Formula & Functional & Remark & Log10 of the compensating charge per cm³ \\
\hline
GaAs containing 10^16 Cd atoms/cm³, grown at 850 °C and anion richness 0.45 (0 = anion-poor, 1 = anion-rich) & HSE (33% exact exchange) defect energies in mass action & an upper limit & 12 \\
diamond (C), doped with 10^20.05 cm⁻³ B, grown at 1700 °C with 10^−1 bar of hydrogen, annealed at 600 °C & VASP (PBEsol) & hydrogen from H2 or its compound with the anion, whichever gives it the lower chemical potential; an upper limit & 12 \\
GaSb containing 10^17.3 Be atoms/cm³, grown at 500 °C and anion richness 0.7 (0 = anion-poor, 1 = anion-rich) & our DFT code (r2SCAN) & an upper limit & 12 \\
Si grown at 1100 °C and doped with Ga to 10^19.43 cm⁻³ & our DFT code (r2SCAN) & an upper limit & 12 \\
BAs, doped with 10^16.5 cm⁻³ Be, grown at 900 °C with anion share 1 and 10^−2 bar of hydrogen, annealed at 900 °C & VASP (PBEsol) & an upper limit & 12 \\
350 °C-annealed GaSb with an AlSb content of 40% and beryllium doping of 10^18.2 cm⁻³ (growth conditions: 400 °C, anion share 0.85, 10^−3 bar hydrogen) & our DFT code (r2SCAN) & an upper limit & 12 \\
AlN, doped with 10^16.5 cm⁻³ Mg, grown at 950 °C with anion share 0.8 and 10^−1 bar of hydrogen, annealed at 800 °C & our DFT code (r2SCAN) & hydrogen from H2 or its compound with the anion, whichever gives it the lower chemical potential; an upper limit & 12 \\
SnSe containing 10^19 Na atoms/cm³, grown at 200 °C and anion richness 1 (0 = anion-poor, 1 = anion-rich) & our DFT code (r2SCAN) & an upper limit & 12 \\
WS2 containing 10^20.3 Nb atoms/cm³, grown at 1100 °C and anion richness 0 (0 = anion-poor, 1 = anion-rich) & our DFT code (r2SCAN) & an upper limit & 12 \\
solid solution of 40 mol% GaP in GaAs, Be-doped at a level of 10^17.15 cm⁻³, after growth at 600 °C with anion share 0.4 & our DFT code (r2SCAN) & an upper limit & 12 \\
GaAs co-doped with 10^15.5 cm⁻³ Be and 10^18.2 cm⁻³ N and grown at 600 °C with an anion share of 0.5 & HSE (33% exact exchange) defect energies with PBEsol corrections in mass action & an upper limit & 12 \\
CuGaO2, doped with 10^15.8 cm⁻³ Mg, grown at 1100 °C with anion share 1 and copper share 1 and 10^−2 bar of hydrogen, annealed at 775 °C & our DFT code (r2SCAN) & hydrogen from H2 or its compound with the anion, whichever gives it the lower chemical potential & 16.17 \\